Calculated properties

formula & space group & functional & result \\
\hline
MnTiGeO6 & P4_2nm & r²SCAN+U & mean on site force constant (Mn) 439 N/m; mean on site force constant (Ti) 314 N/m; mean on site force constant (Ge) 372 N/m; mean on site force constant (O) 252 N/m \\
W5Ge3 & I4/mcm & r²SCAN & mean on site force constant (W) 198 N/m; mean on site force constant (Ge) 209 N/m \\